We ran PET-OMat-S (machine-learned potential) on LuCoAl4 (Cmcm) (remark: without LO-TO splitting) and found that its highest phonon wavenumber at q = 0 (without LO–TO splitting) is 411 cm⁻¹.

We ran r2SCAN on B5AlN4As2 (R3, no. 146) and found that its onset of the high-absorption region (α ≥ 10/μm) is 3.384 eV, its reflectance R at λ = 589 nm is 22.80 %, its refractive index at 589 nm is 2.828, its 589 nm extinction coefficient is 0.000, its refractive index at 193 nm is 2.701 and its 193 nm extinction coefficient is 1.385.

When PSb2Te4 (R-3m) is calculated with LDA, the mean atomic volume is 28.4 Å^3/atom.

When NaAg2InCl6 (R3, no. 146) is calculated with PBEsol, the formation energy from the elements is -1.01 eV per atom.

We ran SevenNet-l3i5 (machine-learned potential) on WVSSe3 (P3m1, no. 156) (remark: doubtful: it includes the strain energy of another functional's geometry) and found that its formation energy from the elements is -0.56 eV per atom.

When Mn2Ni4PtPd (Pmmm) (+0.75% biaxial strain in the (001) plane) is calculated with HISS, the mean density of states in a window of roughly ±0.2 eV centred on EF is 0.213 states/eV per atom, the degree of spin polarisation around EF is -25.68 % and the largest atomic spin magnetic moment is 4.454 μB.

We ran PBEsol on monoclinic MgWO4 (-0.5% [010] uniaxial strain) and found that its E_strain is 0.201 meV/atom and its σ (uniaxial, tension positive) is -0.827 GPa.

We ran PBEsol on MgAg2ZrSe4 (I-4, no. 82) and found that its theoretical energy band gap is 1.54 eV.